DFT results

| crystal | symmetry | case | method | remark | result |
|---|---|---|---|---|---|
| NiRu5 | #123 | - | PBEsol+DMFT | - | largest long-lived d-shell local moment in the paramagnetic state 0.171 μB; maximum instantaneous local moment of a d shell 1.593 μB; mass enhancement m*/m 1.315 |
| InCo | #221 | - | PBEsol+DMFT | - | largest long-lived d-shell local moment in the paramagnetic state 0.382 μB; maximum instantaneous local moment of a d shell 1.419 μB; mass enhancement m*/m 1.862 |
| Al2MnTe4 | #121 | - | PBEsol+DMFT | - | largest long-lived d-shell local moment in the paramagnetic state 4.812 μB; maximum instantaneous local moment of a d shell 4.833 μB |
| CrB2 | #166 | - | PBEsol+DMFT | - | largest long-lived d-shell local moment in the paramagnetic state 0.162 μB; maximum instantaneous local moment of a d shell 1.859 μB; mass enhancement m*/m 1.208 |
| Zr2Nb2CN3 | Cmmm | - | PBEsol+DMFT | - | largest long-lived d-shell local moment in the paramagnetic state 0.110 μB; maximum instantaneous local moment of a d shell 1.616 μB; mass enhancement m*/m 1.076 |
| FeAs2O | Pmc21 | -2.4% uniaxial strain along [100] | PBEsol+DMFT | - | largest long-lived d-shell local moment in the paramagnetic state 3.760 μB; maximum instantaneous local moment of a d shell 3.801 μB |
| AlGaRu2 | #225 | - | PBEsol+DMFT | - | largest long-lived d-shell local moment in the paramagnetic state 0.150 μB; maximum instantaneous local moment of a d shell 1.437 μB; mass enhancement m*/m 1.220 |
| AlNiRuMn | #216 | uniaxial strain ∥ [001]: +1.5% | PBEsol+DMFT | - | largest long-lived d-shell local moment in the paramagnetic state 3.398 μB; maximum instantaneous local moment of a d shell 3.599 μB |
| MgLaNi2Si2 | P-3m1 | - | PBEsol+DMFT | - | largest long-lived d-shell local moment in the paramagnetic state 0.055 μB; maximum instantaneous local moment of a d shell 0.957 μB; mass enhancement m*/m 1.120 |
| BiMoN3 | Cmcm | -2% biaxial strain in the (001) plane | PBEsol+DMFT | - | largest long-lived d-shell local moment in the paramagnetic state 0.049 μB; maximum instantaneous local moment of a d shell 1.660 μB |
| Al2Ru | #62 | - | PBEsol+DMFT | - | largest long-lived d-shell local moment in the paramagnetic state 0.084 μB; maximum instantaneous local moment of a d shell 1.390 μB; mass enhancement m*/m 1.102 |
| RuCrZrV | #99 | - | PBEsol+DMFT | - | largest long-lived d-shell local moment in the paramagnetic state 0.596 μB; maximum instantaneous local moment of a d shell 2.125 μB; mass enhancement m*/m 1.433 |
| Sn2FeLiO6 | #146 | - | PBEsol+DMFT | not the ground state | largest long-lived d-shell local moment in the paramagnetic state 4.733 μB; maximum instantaneous local moment of a d shell 4.758 μB |
| AlGa2Mn3 | #65 | sheared by +3% between the [010] and [001] axes | PBEsol+DMFT | - | largest long-lived d-shell local moment in the paramagnetic state 2.726 μB; maximum instantaneous local moment of a d shell 3.086 μB |
| SnInTi | #63 | - | PBEsol+DMFT | - | largest long-lived d-shell local moment in the paramagnetic state 0.218 μB; maximum instantaneous local moment of a d shell 1.695 μB; mass enhancement m*/m 1.226 |
| TiHf2S3Se3 | #146 | - | PBEsol+DMFT | - | largest long-lived d-shell local moment in the paramagnetic state 0.000 μB; maximum instantaneous local moment of a d shell 1.435 μB |
| baddeleyite-type NbNO | - | - | PBEsol+DMFT | - | largest long-lived d-shell local moment in the paramagnetic state 0.000 μB; maximum instantaneous local moment of a d shell 1.409 μB |
| NbAs | #109 | - | PBEsol+DMFT | - | largest long-lived d-shell local moment in the paramagnetic state 0.019 μB; maximum instantaneous local moment of a d shell 1.732 μB; mass enhancement m*/m 1.091 |
| MoW2TaAs4 | #25 | constrained to the TaW2MoP4 lattice | PBEsol+DMFT | - | largest long-lived d-shell local moment in the paramagnetic state 0.086 μB; maximum instantaneous local moment of a d shell 1.737 μB; mass enhancement m*/m 1.034 |
| V4C2AsSe | #187 | - | PBEsol+DMFT | - | largest long-lived d-shell local moment in the paramagnetic state 0.268 μB; maximum instantaneous local moment of a d shell 1.819 μB; mass enhancement m*/m 1.276 |
| Ti3HfCN3 | I4mm | - | PBEsol+DMFT | - | largest long-lived d-shell local moment in the paramagnetic state 0.103 μB; maximum instantaneous local moment of a d shell 1.456 μB; mass enhancement m*/m 1.148 |
| normal spinel Ga2CuO4 | - | - | PBEsol+DMFT | - | largest long-lived d-shell local moment in the paramagnetic state 0.948 μB; maximum instantaneous local moment of a d shell 0.977 μB |
| MoSi2-type Ti2Pd | I4/mmm | -2.25% uniaxial strain along [100] | PBEsol+DMFT | - | largest long-lived d-shell local moment in the paramagnetic state 0.108 μB; maximum instantaneous local moment of a d shell 1.663 μB; mass enhancement m*/m 1.174 |
| K2TlVSe4 | I-42m | - | PBEsol+DMFT | - | largest long-lived d-shell local moment in the paramagnetic state 0.012 μB; maximum instantaneous local moment of a d shell 1.738 μB |